Computed values

CoRh in I4₁/amd
functional: DFT-LDA
density of states within about 0.2 eV of the Fermi level: 1.645 states/eV per atom
mean Fermi velocity: 3.011 10⁵ m/s
spin polarisation near the Fermi level: -0.89 %
largest spin moment on one atom: 1.115 μB

Ta5Pt in Cmmm, (010) surface, 6.7 Å film
functional: r²SCAN
density of states within about 0.2 eV of the Fermi level: 1.160 states/eV per atom